Cs2Sn(NH2)6 (P-3); r2SCAN+rVV10; average electron effective mass: 0.38 mₑ